DFT results

Q: What does PBEsol give for a (010)-oriented surface of Ti₂GaSi (titanium gallium silicide) in Pmc2₁, #26 (15.3-Å-thick slab)?
A: The density of states within about 0.2 eV of the Fermi level is 0.944 states/eV per atom.